Calculated properties

- α-cristobalite SiO2(101) surface with 4.9 single silanols/nm², etch step (*O)SiF3 + CHF3(g) → *OCHF2 + SiF4(g) (CHF3 breaking the last Si-O back bond; once the site has reacted with 2 HF), 1.63 nm² surface cell: HSE06-D3(BJ)//r2SCAN+rVV10 (remark: r2SCAN+rVV10 missed its lab check on barriers) barrier height ΔE‡ above the adsorbed pre-reaction complex 2.82 eV, ΔE_TS vs. isolated reactants 2.52 eV, transition-state energy relative to the adsorbed products 2.86 eV, overall barrier height (greatest energy of any state above any preceding one, desorption steps included) 2.82 eV
- H-terminated Si(001)-(2×1) under −3.0% in-plane strain, reaction Ge2H6(g) + H* → GeH3* + GeH4(g) (exchange with a surface group; the two bonds swap partners) at a surface Si atom, 2.22 nm² surface cell: ωB97M-V//r2SCAN+rVV10 with a CCSD(T) cluster correction (remark: not checked against measurements; a lower path may exist) ΔE‡ (from the adsorbed state) 3.13 eV, energy of the transition state above the separated reactants 2.71 eV, barrier for the back reaction of the adsorbed products 3.11 eV, overall kinetic barrier for reaction and desorption (largest cumulative climb between any state and a later one) 3.13 eV
- amorphous Si3N4 with 4.3 NH2 and 4.3 NH per nm², reaction NH2* + benzotriazole → C6H4N3* + NH3, 1.16 nm² cell: HSE06-D3(BJ)//r2SCAN+rVV10 (remark: r2SCAN+rVV10 missed its lab check on barriers; its edge-sharing tetrahedra may be unusually reactive; one patch of a glass that a learned potential made; the saddle may be that of another motion; the slab has a lower form) barrier height measured from the adsorbed state 1.26 eV, saddle-point energy relative to the isolated reactants 0.09 eV
- clean (111) surface of copper, reaction C2H5O* + H2O → EtOH + OH* at a full inhibitor layer of ethanol (bound by EtOH → C2H5O* + ½ H2; 4.7 per nm²), 1.48 nm² supercell: r2SCAN+rVV10 (remark: this method missed its lab check on layers' densities and losses; includes a rearrangement of the surface) barrier height measured from the adsorbed state 0.37 eV
- BPSG dielectric containing three boron and two phosphorus atoms per 14 silicon atoms (represented by Si28B6P4O75), reaction Si-O + NH3 → Si-NH2 + H-O of one molecule with one Si-O bond, for one representative 1.64 Å Si–O bond, attacked Si coordinated by 4 O, leaving O by 2 Si, Si–O–Si angle 128°: r2SCAN+rVV10 (remark: barely checked against measurements; the glass is a bond-switching model; other bonds change too; probably about 0.2 eV too low, to judge by coupled cluster on molecules; includes the molecule's move from another atom, where it may react more easily) E_act with respect to the molecule's most favorable state next to the bond 2.66 eV
- a-Ta2O5 with an OH site density of 4.7 sites/nm², reaction O-H* + Ru(EtCp)(dmpd) → O-Ru(dmpd)* + EtCpH (Ru(EtCp)(dmpd) = (2,4-dimethylpentadienyl)(ethylcyclopentadienyl)ruthenium), 1.27 nm² supercell: optB88-vdW//r2SCAN+rVV10 (remark: r2SCAN+rVV10 missed its lab check on barriers; one patch of a glass that a learned potential made; the saddle may be that of another motion; the slab has a lower form) barrier height measured from the adsorbed state 1.30 eV, saddle-point energy relative to the isolated reactants -0.30 eV
- bare AlN(10-10), reaction Hf(NMe2)4 → Hf(NMe2)3* + NMe2* (dissociative adsorption), 0.93 nm² cell: rev-vdW-DF2//r2SCAN+rVV10 (remark: r2SCAN+rVV10 missed its lab check on barriers; a barrierless path may exist; a higher saddle may lie on the way; a lower path may exist; crowded by its periodic images; the saddle covers only a later part of the step) forward barrier from the beginning of the reaction path 0.21 eV, energy of the transition state above the separated reactants -4.59 eV, barrier for the reverse reaction 0.20 eV
- amorphous HfO2 film surface carrying 6.7 fluorine atoms per nm², etch step *HfF5 + *O + HF(g) + H2O(g) → *HfF5-F + *O-H + H2O(g) (HF splitting its H-F bond over HfF5 and O, with H2O as the proton's relay), at a site where one Hf atom starts bonded to F at 1.89, F at 2.06, F at 2.09, F at 2.15, F at 2.16, O at 1.96 Å, 1.19 nm² cell: rev-vdW-DF2//r2SCAN+rVV10 (remark: not checked against measurements; a barrierless path may exist; a higher saddle may lie on the way; a lower path may exist; one patch of a glass that a learned potential made; one site of one small amorphous model; the saddle may be that of another motion; the surface is metastable, as it has a lower form) barrier height measured from the adsorbed state 0.80 eV, ΔE_TS (relative to the separated reactants) -0.93 eV, E_TS − E_products(ads) 0.46 eV